Computed values

At the r²SCAN level, rhombohedral Zr2AlC [R-3m, no. 166] shows a superconducting temperature at other mu star (0.10) of 0.37 K and a superconducting temperature at other mu star (0.16) of 0.00 K.
According to PBEsol + SOC, half-Heusler LiInSn has a superconducting temperature at other mu star (0.10) of 0.00 K and a superconducting temperature at other mu star (0.16) of 0.00 K.